Computed values

## O dangling bond on a single Si near the SiO2/Si(001) interface (model 2), at a depth of 3.8 Å in amorphous SiO2 from interface 2
DFT-HSE06 results
remark: one site in one model; this method missed its lab check
isotropic hyperfine coupling constant A_iso of the 17O nucleus with the most spin density, charge state 0: -36.8 MHz

## NiSi [Pnma], free-standing 0.84 nm thick (001) film, 12 atomic layers, both faces Si-terminated and cut 0.59 Å above the next Ni layer, with 5.9 F atoms/nm² adsorbed in an ordered layer on the top face, 300 K, current along [100]
PBEsol on rescaled r2SCAN geometries results
remark: not checked against measurements
Sharvin conductance per unit width with EF shifted by -0.2 eV: 4.44 G₀/nm
Sharvin conductance per unit width with EF shifted by -0.1 eV: 4.86 G₀/nm
Sharvin conductance per unit width with EF shifted by +0.1 eV: 3.81 G₀/nm
Sharvin conductance per unit width with EF shifted by +0.2 eV: 4.13 G₀/nm

## α-Al2O3 [R-3c], interstitial Al, charge +1, atom: Al with 6 O at 1.94 to 2.16 Å and 2 Al at 2.18 to 2.40 Å, part of the defect
PBEsol ΔSCF on r2SCAN geometries results
remark: such values missed their lab check, which had only other elements
Al 2p core-level shift (CLS) referenced to the ideal bulk crystal: -1.20 eV

## bare tetragonal SrTiO3(001), SrO-ended, etch step CH3Cl(g) → CH3 (on 1 O and 1 Sr) + Cl (on 2 Sr) (CH3Cl breaking its C-Cl bond), 1.21 nm² cell
transition-state theory on HSE06-D3(BJ)//r2SCAN+rVV10 results
remark: not checked against measurements
log10 of the rate per empty site in s⁻¹ for gas-phase reactant at 1 Torr crossing the barrier at 25 °C: -10.0
log10 of the rate per empty site in s⁻¹ for gas-phase reactant at 1 Torr crossing the barrier at 250 °C: -4.8
log10 of the rate per empty site in s⁻¹ for gas-phase reactant at 1 Torr crossing the barrier at 600 °C: -1.8
log10(k/s⁻¹) from the adsorbed state at 25 °C: -8.3
log10(k/s⁻¹) from the adsorbed state at 250 °C: 0.5
log10(k/s⁻¹) from the adsorbed state at 600 °C: 5.2